Calculated properties

According to the relaxation of a second structure type (r2SCAN+rVV10), wurtzite LaN [P63mc] has a calculated Kohn–Sham gap of the NaCl-type polymorph relative to the original structure of -1.28 eV and a relative volume change on going to the rocksalt phase of -14.5 %.